{"formula": "monoclinic hafnium(IV) oxide", "case": "O_i, defect charge of -2", "xc": "DFT (r2SCAN)", "remark": "such values missed their lab check", "O 1s binding energy shift relative to defect-free bulk in the initial-state approximation (single atom 2.7 Å from the defect centre) [eV]": -0.32, "O 1s binding energy shift relative to defect-free bulk in the initial-state approximation (single atom 2.9 Å from the defect centre) [eV]": -0.34, "O 1s binding energy shift relative to defect-free bulk in the initial-state approximation (single atom 3.0 Å from the defect centre) [eV]": -0.42, "O 1s binding energy shift relative to defect-free bulk in the initial-state approximation (single atom 3.1 Å from the defect centre) [eV]": -0.31, "O 1s binding energy shift relative to defect-free bulk in the initial-state approximation (single atom 4.1 Å from the defect centre) [eV]": -0.54, "O 1s binding energy shift relative to defect-free bulk in the initial-state approximation (single atom 4.5 Å from the defect centre) [eV]": -0.67}
{"formula": "ruthenium monoaluminide", "sg": "Pm-3m", "case": "Re_Ru", "xc": "DFT (r2SCAN)", "remark": "it's magnetic in only some functionals", "relaxation volume in a 216-site supercell [Å^3]": 2.2, "distance from the point-defect atom to the closest aluminum atom [Å]": 2.67, "Bader net charge of the rhenium atom forming the defect [e]": -1.71, "on-site magnetic moment of the Re point defect, component along the net moment of the supercell [μ_B]": 0.94}